We ran optB86b-vdW on Cu2CdI4 (space group #23) and found that its crystal density is 5.39 g/cc and its energy above the convex hull of competing phases is 36 meV per atom.

We ran r2SCAN on BaErCuSe3 (space group #63) and found that its crystal density is 6.57 g/cc and its energy above the convex hull of competing phases is -61 meV per atom.

We ran r2SCAN on Sr2NiNbO6 (space group #87) and found that its crystal density is 5.86 g/cc, its energy above the convex hull of competing phases is 3 meV per atom, its E_coh per atom is 5.86 eV atom⁻¹ and its Fermi-level density of states is 0.10 per eV per atom.

When YRh3C (space group #221) is calculated with PBE, the crystal density is 9.37 g/cc, the energy above the convex hull of competing phases is -52 meV per atom, the E_coh per atom is 6.35 eV atom⁻¹ and the Fermi-level density of states is 0.10 per eV per atom.